Calculated properties

Ca3UN4 in P2/c by r2SCAN meta-GGA => principal component of the electric field gradient at the uranium site -22.3 ×10²¹ V/m², quadrupole asymmetry parameter for uranium 0.84
Cs4TeClF in P2_1/m by r2SCAN+rVV10 => principal component of the electric field gradient at the tellurium site -2.84 ×10²¹ V/m², quadrupole asymmetry parameter for tellurium 0.93, principal component of the electric field gradient at the chlorine site -1.58 ×10²¹ V/m², quadrupole asymmetry parameter for chlorine 0.08, magnitude of the Cl quadrupole coupling constant 3.12 MHz, highest NQR transition frequency for Cl 1.56 MHz
Ni8V2As in C2/m by r2SCAN meta-GGA => principal component of the electric field gradient at the vanadium site 1.50 ×10²¹ V/m², quadrupole asymmetry parameter for vanadium 0.19, magnitude of the V quadrupole coupling constant 1.89 MHz, highest NQR transition frequency for V 0.403 MHz, principal component of the electric field gradient at the arsenic site 4.31 ×10²¹ V/m², quadrupole asymmetry parameter for arsenic 0.03
Sr2Ni2ZrS5 in C2/m by r2SCAN meta-GGA => principal component of the electric field gradient at the strontium site 3.38 ×10²¹ V/m², quadrupole asymmetry parameter for strontium 0.44, magnitude of the Sr quadrupole coupling constant 24.9 MHz, highest NQR transition frequency for Sr 4.09 MHz, principal component of the electric field gradient at the nickel site 8.28 ×10²¹ V/m², quadrupole asymmetry parameter for nickel 0.29
Cu2BaS2 in P-3m1 by r2SCAN meta-GGA => principal component of the electric field gradient at the barium site -10.1 ×10²¹ V/m², quadrupole asymmetry parameter for barium 0.00, magnitude of the Ba quadrupole coupling constant 57.7 MHz, highest NQR transition frequency for Ba 28.9 MHz, principal component of the electric field gradient at the copper site 1.65 ×10²¹ V/m², quadrupole asymmetry parameter for copper 0.00
BiRbFr2Br6 in P2_1/c by r2SCAN+rVV10 => principal component of the electric field gradient at the francium site -6.60 ×10²¹ V/m², quadrupole asymmetry parameter for francium 0.65, principal component of the electric field gradient at the rubidium site -1.40 ×10²¹ V/m², quadrupole asymmetry parameter for rubidium 0.83, magnitude of the Rb quadrupole coupling constant 4.52 MHz, highest NQR transition frequency for Rb 2.51 MHz
AgTiHf2 in P4/mmm by r2SCAN meta-GGA => principal component of the electric field gradient at the hafnium site 3.08 ×10²¹ V/m², quadrupole asymmetry parameter for hafnium 0.00, magnitude of the Hf quadrupole coupling constant 251 MHz, highest NQR transition frequency for Hf 53.8 MHz, principal component of the electric field gradient at the titanium site 0.32 ×10²¹ V/m², quadrupole asymmetry parameter for titanium 0.00
MoTi4C4N in R-3m by r2SCAN meta-GGA => principal component of the electric field gradient at the molybdenum site -4.48 ×10²¹ V/m², quadrupole asymmetry parameter for molybdenum 0.00, magnitude of the Mo quadrupole coupling constant 2.38 MHz, highest NQR transition frequency for Mo 0.715 MHz, principal component of the electric field gradient at the nitrogen site -0.35 ×10²¹ V/m², quadrupole asymmetry parameter for nitrogen 0.00
VFeZn in I4mm by r2SCAN meta-GGA => principal component of the electric field gradient at the vanadium site -0.88 ×10²¹ V/m², quadrupole asymmetry parameter for vanadium 0.00, magnitude of the V quadrupole coupling constant 1.10 MHz, highest NQR transition frequency for V 0.236 MHz, principal component of the electric field gradient at the iron site -1.46 ×10²¹ V/m², quadrupole asymmetry parameter for iron 0.00
MgCaGe2 in Pnma by r2SCAN meta-GGA => principal component of the electric field gradient at the calcium site -1.76 ×10²¹ V/m², quadrupole asymmetry parameter for calcium 0.27, magnitude of the Ca quadrupole coupling constant 1.74 MHz, highest NQR transition frequency for Ca 0.369 MHz, principal component of the electric field gradient at the magnesium site 0.65 ×10²¹ V/m², quadrupole asymmetry parameter for magnesium 0.74
Ga3ZnCa3Ge2 in P-62m by r2SCAN meta-GGA => principal component of the electric field gradient at the germanium site -15.6 ×10²¹ V/m², quadrupole asymmetry parameter for germanium 0.00, magnitude of the Ge quadrupole coupling constant 74.1 MHz, highest NQR transition frequency for Ge 12.3 MHz
SnLiCsBr6 in P312 by r2SCAN+rVV10 => principal component of the electric field gradient at the cesium site -6.65 ×10²¹ V/m², quadrupole asymmetry parameter for cesium 0.00, magnitude of the Cs quadrupole coupling constant 0.551 MHz, highest NQR transition frequency for Cs 0.118 MHz, principal component of the electric field gradient at the lithium site 0.007 ×10²¹ V/m², quadrupole asymmetry parameter for lithium 0.00